Computed values

Crystal & Symmetry & Case & Theory & Remark & Result \\
\hline
gold & - & Fe$_{Au}$ defect & PBEsol & this method missed its lab check & relaxation volume ΔV$_{rel}$ -3.8 Å^3; biaxial strain coefficient of the formation energy, (111) plane, tensile strain positive 26 meV/%; ∂E$_{form}$/∂ε for [100] uniaxial loading with free lateral relaxation, tensile strain positive 3 meV/% \\
pentamolybdenum trisilicide & I4/mcm & Mo$_{Si}$ defect, Wyckoff site with multiplicity 8 and point symmetry m.2m & r²SCAN & - & ΔV$_{rel}$, 128-site supercell 5.2 Å^3; Bader net charge of the molybdenum atom in the antisite defect 0.04 e \\